Calculated properties

| Crystal | Case | Method | Remark | Result |
|---|---|---|---|---|
| gaseous Ru(PF3)2 | name: bis(trifluorophosphine)ruthenium | ωB97M-V//ωB97X-D3(BJ) | not checked against measurements; a ground state's spin is unsure | vertical ionization energy 7.70 eV; adiabatic ionization energy 7.13 eV; vertical electron affinity 1.37 eV; adiabatic electron affinity 1.90 eV |
| In-doped wurtzite GaN with In on 33.3% of cation sites | (0001) film with εxx = εyy = 0% in the film plane, one Ga32In16N48 SQS supercell, all dipoles reversed together via the layered hexagonal structure | DFT-PBEsol | the same calculation in r2SCAN+rVV10 missed its lab check; real films switch at far lower fields | intrinsic coercive field from the path's steepest slope (forward) 39.2 MV/cm; intrinsic coercive field from the path's steepest slope (backward) 39.9 MV/cm |
| decomposition of surface-bound AlH2I to surface-bound AlHI and hydrogen adatom on Mo(110) | - | harmonic transition-state theory on RPBE//rev-vdW-DF2 | a bond is so stretched that an adsorbate may be little more than its pieces | log10 of the forward rate constant in s⁻¹ (200 °C) 12.7; log10 of the forward rate constant in s⁻¹ (300 °C) 12.8; log10 of the forward rate constant in s⁻¹ (400 °C) 12.9 |
| a-HfO2 (6.7 OH/nm²) | full inhibitor layer of trimethoxy(propyl)silane (bound by Si(nPr)(OMe)3 + H* → SiC5H13O2* + CH4O), 1.19 nm² supercell, coverage of 2.5 molecules/nm² | optB88-vdW//r²SCAN+rVV10 | r2SCAN+rVV10 missed its lab check on layers' densities and losses; one patch of a glass that a learned potential made | mean reaction energy per molecule -0.98 eV; reaction energy of putting back the most weakly held molecule -0.69 eV |
| alpha-aluminum oxide | Ru interstitial, N↑ − N↓ equivalent to 1 μB at q = +3 and 0 μB at q = +2, higher-lying local minimum at q = +3 | DD-r²SCAN | such values missed their lab check | emission width at 0 K (electron capture at charge +3) 0.77 eV; emission width at 0 K (hole capture at charge +2) 0.75 eV |
| clean Co(0001) | surface Co atom (bonded to 9 Co, and to W of the adsorbate; 0.1 Å above the adsorbate-free surface's top heavy atom) beside reacted W(CO)6 (split into C5O5W (on Co) and CO (on Co)), surface coverage 1.19 nm⁻² | r²SCAN ΔSCF on r²SCAN+rVV10 geometries | its lab check passed, but had no case like this; other products may be lower; about the mean of a spin-split line | core-level Co 2p3/2 binding-energy shift (relative to the substrate's own line) -0.11 eV; initial-state part of the Co 2p3/2 shift (relative to the substrate's own line) -0.03 eV; final-state (screening) part of the Co 2p3/2 shift (relative to the substrate's own line) -0.08 eV |
| the Σ9 (221)[1-10] symmetric tilt grain boundary in bcc Fe | - | DFT-PBEsol | not checked against measurements; the boundary has opposed moments; the cleaved cell has opposed moments | work of separation 4.57 J/m² |
| EtCOOH adsorbed on bare RuAl(110) | coverage 1.00 per nm², intact | vdW-DF2 | - | shortest bond from adsorbate C to surface Ru 2.14 Å |
| transition state of the gas-phase reaction RuCp2 + SiH(OSiH3)3 → RuHCp + Si(OSiH3)3(cyclo[CHCHCHCHCH]) | singlet path, step 2 of 2; second reactant: a molecular model of a hydride; surface modeled: silica | ωB97X-D3(BJ) | - | Ru-C distance (bond that the reaction breaks) 2.14 Å; Ru-C Mayer bond order (bond that the reaction breaks) 1.63; Si-H distance (bond that the reaction breaks) 1.71 Å; Si-H Mayer bond order (bond that the reaction breaks) 0.41; Ru-H distance (bond that the reaction forms) 1.66 Å; Ru-H Mayer bond order (bond that the reaction forms) 0.51 |
| threefold-coordinated Ga with a dangling bond, bonded to two As and one O, near the interface of Al2O3 on the Ga-terminated GaAs(001) surface | 0.8 Å into the GaAs from interface 1, the upper cation-terminated (001) face of GaAs against Al2O3, total charge 0, reaction: Ga• + H2 → Ga-H + H | r²SCAN+rVV10 | one path at one site in one model; the released atom ends up bonded, not free; the H2 is bound to the site; not checked against measurements | forward barrier 0.67 eV; reverse barrier 0.78 eV; reaction energy (final less initial state) -0.12 eV |
| an O vacancy near the interface of amorphous Al2O3 on amorphous In3GaZn2O8 | 5.2 Å into the amorphous In3GaZn2O8 from interface 2, at a site bonded to 2 In + 2 Zn | DFT-HSE06 | one site in one model; one charge is only metastable; the glass itself may hold the carrier; a lower structure may be missing; this method missed its lab check | transition level above valence band of amorphous Al2O3 (+2/0) 2.84 eV; transition level below conduction band of amorphous Al2O3 (+2/0) 2.59 eV |
| rutile tin dioxide | Mn interstitial, best-case growth conditions for incorporation, μ_Mn = -1.28 eV with the elemental standard state as zero | r²SCAN with HSE06 band edges | a lower state may be missing; an unsure finite-size correction; not checked against measurements | formation energy with Fermi level at valence band top (charge +4) -6.17 eV; formation energy with Fermi level at valence band top (charge +3) -5.19 eV; formation energy with Fermi level in mid gap -0.91 eV |